When the Hg(In) defect in InGaAlP3 in P3m1, trigonal (1 of 4 replaced) is calculated with HSEsol (remark: doubtful), the net spin magnetic moment per cell is 0.000 Bohr magnetons and the max. atomic spin moment m_s is 0.000 Bohr magnetons.
When As substituting for Se in W2S3Se in P3m1 (1 in 4) is calculated with DFT-LDA, the theoretical widest gap in the density of states around E_F is 0.651 eV and the theoretical E_LUMO − E_HOMO is 0.000 eV.